Calculated properties

Formula & Symmetry & Functional & Unscreened plasma energy of free electrons [eV] & Least unscreened plasma energy over polarisations [eV] & Lowest plasmon [eV] & Plasmonic quality −ε1/ε2 at 633 nm & Sunlight absorbed by an opaque piece [%] & Daylight through a 10 nm film [%] \\
\hline
Sr$_{2}$Pt$_{3}$ZnGa$_{4}$ & P-4m2, no. 115 & DFT (r2SCAN) & 4.85 & 3.43 & 12.61 & 0.63 & 32 & 30 \\